EAM (force field) predicts that MoPt2Ag [P4/mmm] has a volume per atom of 15.7 Å^3/atom.